Computed values

[r2SCAN+rVV10] La₆MnBr₁₀ [P-1]: formation energy = -1.8 eV per atom
[r2SCAN+rVV10] UNBr [R-3m]: formation energy = -1.8 eV per atom
[r2SCAN+rVV10] Li4TmY3Te8 [R-3m] (remark: 4f levels left out): energy above hull = 1 meV/atom, density = 5.46 g/cm³, formation energy with spin-orbit coupling = -1.512 eV/atom
[r2SCAN] Pt6AgZn [P4/mmm]: resistivity times mean free path along worst axis = 8.03 ×10⁻¹⁶ Ω m²
[r2SCAN] ZrPdAu₄ [C2/m]: plasma frequency = 3.51 eV, rms Fermi velocity = 5.23 ×10⁵ m/s, resistivity times mean free path = 22.5 ×10⁻¹⁶ Ω m², lowest plasma frequency = 3.29 eV, highest plasma frequency = 3.69 eV, resistivity times mean free path along best axis = 20.7 ×10⁻¹⁶ Ω m²
[r2SCAN] Ru₂FeSi [P4/mmm]: electrons per atom (filled shells, Ru 4d) = 7.5, band centre from the Fermi level (filled shells, Ru 4d) = -2.96 eV, electrons per atom (filled shells, Fe 3d) = 6.4, band centre from the Fermi level (filled shells, Fe 3d) = -3.79 eV, electrons per atom (filled shells, Si 3p) = 2.7, band centre from the Fermi level (filled shells, Si 3p) = -4.91 eV
[r2SCAN] Ca₂Rh₃CuSb₄ [P-4m2]: absorption of a small sphere in water (400 to 700 nm) = 28 μm²/μm³, absorption of a small sphere in water (700 to 1350 nm) = 7.4 μm²/μm³
[r2SCAN+U] MgNi2O4 [Pmmn]: plasma frequency = 0.22 eV, rms Fermi velocity = 1.00 ×10⁵ m/s, lowest plasma frequency = 0.08 eV, highest plasma frequency = 0.27 eV, resistivity times mean free path along best axis = 739 ×10⁻¹⁶ Ω m²
[r2SCAN] CsZn₄Sb₃O₁₂ [R3], Sb-121 Moessbauer spectrometry: isomer shift against InSb (Sb) = 7.71 mm/s, quadrupole coupling (Sb) = 2.15 mm/s, field gradient Vzz (Sb) = -4.90 ×10²¹ V/m², field gradient's asymmetry (Sb) = 0.83
[r2SCAN] Yb2FeC4 [Ibam]: states at Fermi level with spin-orbit coupling = 1.03 per eV per atom
[r2SCAN] Ca₂Fe₂Co₃C₄ [Fmmm]: net magnetic moment = 0.1 μB per atom
[r2SCAN+rVV10] C₂₆H₂₈CoN₄O₁₂ [P-1]: nearest neighbours (H–O) = 0.98 Å, nearest neighbours (H–C) = 1.08 Å, nearest neighbours (C–O) = 1.24 Å, nearest neighbours (N–C) = 1.32 Å, nearest neighbours (C–C) = 1.37 Å, nearest neighbours (N–Co) = 2.07 Å
[HSE06] NaLi₂IBr₂ [Cmc2₁]: calculated least direct gap = 5.36 eV, calculated band gap with spin-orbit coupling = 5.09 eV, calculated least direct gap with spin-orbit coupling = 5.09 eV
[r2SCAN+U+rVV10] KBiCuBr₆ [C2]: sizes of spin moments (with spin-orbit coupling, Cu) = 0.51 μB
[r2SCAN+U] BaVF₄ [Cmcm]: Neel temperature = 36 K, mean field temperature = 90 K, Curie Weiss temperature = -90 K, magnon bandwidth = 16 meV, fastest magnon speed = 6.1 km/s
[r2SCAN] La₃Zn₂Al₇ [R-3m]: resistivity times mean free path along worst axis = 32.6 ×10⁻¹⁶ Ω m²